Calculated properties

gaseous WO2(PH2)Cl
functional: ωB97X-D3(BJ)
permanent dipole moment: 2.77 D

amorphous In-Zn oxide (In:Zn = 1:1), O atom (bonded to 2 In and 1 Zn; 3.55 Å from the defect) at an O vacancy (charge 0; the missing O was bonded to 2 In and 2 Zn; nearest metals Zn at 1.7 Å, In at 1.8 Å, In at 2.1 Å, Zn at 2.3 Å and Zn at 3.0 Å)
functional: r2SCAN meta-GGA
remark: such values missed their lab check; a learned potential made the glass
¹⁷O C_Q: 4.59 MHz
quadrupole asymmetry parameter η: 0.70

displacement of 2 H2O from [Hf(OH)2(H2O)6]²⁺(aq) by C2H4O3(aq) to form [Hf(C2H2O3)(H2O)6]²⁺(aq), ligand, in any protonation state: glycolate
functional: r²SCAN-D4/SMD//B3LYP-D4 with no outer waters
remark: not checked against measurements, and ωB97M-V/SMD's mean absolute error on binding constants is 9.3 log units
log K at 25 °C: 5.9

bare NiSi (010) substrate (Pnma axes, b < a, c), C atom (bonded to 3 H and N; one of 4 alike) of intact adsorbed Hf(NEtMe)4, areal coverage of 0.44 per square nanometer
functional: r²SCAN ΔSCF on r²SCAN+rVV10 geometries
remark: its lab check passed, but had no case like this; the thin slab distorts; the surface is metastable, as it has a lower form; a charge-transfer final state, so the main line may lie higher
BE(C 1s) relative to the Fermi edge with single-line experimental calibration: 286.36 eV